Calculated properties

Am7O12 (space group R-3, no. 148) was studied in r²SCAN, where its calculated band gap with spin-orbit coupling equals 0.00 eV. CuSSeZn (space group R3m, no. 160) was studied in r²SCAN, where its width of hyperbolic range equals 0.00 eV and its mean interband ε2 from 800 to 2500 nm equals 10. Within r2SCAN+rVV10, Ag2Sn2Te3 (space group P21/c) is found to have a mean Bader basin volume (Ag) of 21.4 Å³, a mean Bader basin volume (Sn) of 27.2 Å³ and a mean Bader basin volume (Te) of 35.2 Å³. Sr2PtAg (space group P21/m) was studied in r²SCAN, where its nearest neighbours (Pt–Ag) equals 2.84 Å and its nearest neighbours (Sr–Pt) equals 3.18 Å. Ga4Ni3PtY2 (space group P-4m2, no. 115) was studied in r²SCAN, where its reflectance (450 nm) equals 51 %, its reflectance (550 nm) equals 52 %, its reflectance (633 nm) equals 56 % and its reflectance (650 nm) equals 58 %. Within r2SCAN with spin–orbit coupling, Te3Y2 (space group C2/m, no. 12) is found to have a r2SCAN gap with the coupling of 0.57 eV. As2Cu2LiLu (space group P-3m1, no. 164) was studied in r²SCAN, where its absorption of a small sphere in water (400 to 700 nm) equals 11 μm²/μm³ and its absorption of a small sphere in water (700 to 1350 nm) equals 2.8 μm²/μm³. Al5Ga3Sr2 (space group Ibam, no. 72) was studied in r²SCAN, where its reflectance (450 nm) equals 64 %, its reflectance (550 nm) equals 59 %, its reflectance (633 nm) equals 58 % and its reflectance (650 nm) equals 57 %. Within r²SCAN, Sr4CuRu3O12 (space group Im-3m) is found to have a density of 6.21 g/cm³. C30H24Cl6N4O8Zn2 (space group P-1, no. 2) was studied in r2SCAN+rVV10, where its field gradient Vzz (Zn) equals 7.49 ×10²¹ V/m², its field gradient's asymmetry (Zn) equals 0.35, its quadrupole coupling size (Zn) equals 22.1 MHz and its highest NQR line (Zn) equals 6.47 MHz. MgPd4Pt3 (space group C2/m, no. 12) was studied in r²SCAN, where its electrons per atom (filled shells, Pd 4d) equals 9.3, its band centre from the Fermi level (filled shells, Pd 4d) equals -2.71 eV, its electrons per atom (filled shells, Pt 5d) equals 9.0 and its band centre from the Fermi level (filled shells, Pt 5d) equals -2.91 eV. CaCu5Sc4 (space group P4/mmm, no. 123) was studied in r²SCAN, where its field gradient Vzz (Ca) equals -2.78 ×10²¹ V/m², its field gradient's asymmetry (Ca) equals 0.00, its quadrupole coupling size (Ca) equals 2.74 MHz and its highest NQR line (Ca) equals 0.588 MHz. Cl6In2MnV (space group P-1, no. 2) was studied in r2SCAN+U, where its formation energy equals -1.34 eV/atom. O8PbRaS2 (space group Pmc21, no. 26) was studied in r²SCAN, where its electrons per atom (filled shells, Pb 6s) equals 2.0, its band centre from the valence band top (filled shells, Pb 6s) equals -4.83 eV, its electrons per atom (filled shells, Pb 6p) equals 0.8, its band centre from the valence band top (filled shells, Pb 6p) equals -3.81 eV, its electrons per atom (filled shells, S 3p) equals 1.2 and its band centre from the valence band top (filled shells, S 3p) equals -5.73 eV. Ag7Al3Ca2 (space group P2/m, no. 10) was studied in r²SCAN, where its interband ε2 (3 eV) equals 7.2 and its interband ε2 (5 eV) equals 4.7. Within r²SCAN, SrCu(CO3)2 (space group P-1) is found to have a net magnetic moment of 0.10 μB/atom. Within r²SCAN, BaPt9Y2 (space group R-3m, no. 166) is found to have a mean Bader basin volume (Ba) of 21.7 Å³, a mean Bader basin volume (Y) of 14.6 Å³ and a mean Bader basin volume (Pt) of 19.6 Å³. Y8CoIr2 (space group C2/m) was studied in r²SCAN, where its nearest neighbours (Y–Co) equals 2.63 Å and its nearest neighbours (Y–Ir) equals 2.79 Å. Within r²SCAN, ClInO4Sb2 (space group P4/mmm, no. 123) is found to have an electron mass (in the ab plane) of 0.26 m_e and an electron mass (along c) of 0.38 m_e. RbKMg2P2 (space group P4mm) was studied in HSE, where its calculated band gap equals 2.43 eV. AgOZr3 (space group Cmcm, no. 63) was studied in r²SCAN, where its mean Bader charge (Zr) equals 1.11 e, its mean Bader charge (Ag) equals -1.80 e and its mean Bader charge (O) equals -1.52 e. Within r²SCAN, Au4Ba2CaGa3 (space group P-4m2, no. 115) is found to have a nearest neighbours (Au–Ga) of 2.63 Å, a nearest neighbours (Ca–Au) of 2.91 Å and a nearest neighbours (Ba–Au) of 3.48 Å. SrY2Ag2 (space group P4/mbm) was studied in r²SCAN, where its reflectance (450 nm) equals 48 %, its reflectance (550 nm) equals 58 %, its reflectance (633 nm) equals 60 % and its reflectance (650 nm) equals 62 %. Ir5Ru (space group P4/mmm, no. 123) was studied in r²SCAN, where its colour CIELAB (L*) equals 89, its colour CIELAB (a*) equals 1, its colour CIELAB (b*) equals 0.00 and its colour CIELAB (C*) equals 1. GaMgNO (space group Pca21, no. 29) was studied in r2SCAN with spin–orbit coupling, where its valence spin splitting equals 0.00 meV and its conduction spin splitting equals 0.00 meV. Cu2MgPd6 (space group P-3m1, no. 164) was studied in r²SCAN, where its field gradient Vzz (Mg) equals -0.35 ×10²¹ V/m², its field gradient's asymmetry (Mg) equals 0.00, its quadrupole coupling size (Mg) equals 1.70 MHz, its highest NQR line (Mg) equals 0.510 MHz, its field gradient Vzz (Cu) equals 0.36 ×10²¹ V/m² and its field gradient's asymmetry (Cu) equals 0.00. Cu2I3Rb (space group Cmcm, no. 63) was studied in r2SCAN+rVV10, where its field gradient Vzz (Rb) equals 2.20 ×10²¹ V/m², its field gradient's asymmetry (Rb) equals 0.28, its quadrupole coupling size (Rb) equals 7.11 MHz, its highest NQR line (Rb) equals 3.60 MHz, its field gradient Vzz (Cu) equals 1.87 ×10²¹ V/m² and its field gradient's asymmetry (Cu) equals 0.84. BaCsF6Hg (space group Imma, no. 74) was studied in r²SCAN, where its quadrupole coupling size (Ba) equals 76.3 MHz and its highest NQR line (Ba) equals 39.2 MHz. AsClF3Rb (space group P-1, no. 2) was studied in r²SCAN, where its volume equals 20.6 Å³/atom. elpasolite-type K2NaGaF6 (space group Fm-3m) was studied in r2SCAN with spin–orbit coupling, where its valence split off energy equals 0.032 eV, its valence spin splitting equals 0.00 meV, its valence spin splitting coefficient α equals 0.00 eV Å, its conduction spin splitting equals 0.00 meV and its conduction spin splitting coefficient α equals 0.00 eV Å. Hf2Au3 (space group P4/nmm) was studied in r²SCAN, where its nearest neighbours (Hf–Au) equals 2.87 Å and its nearest neighbours (Au–Au) equals 2.88 Å. Within r²SCAN, BiGaZr6 (space group Pm-3, no. 200) is found to have a volume of 22.0 Å³/atom.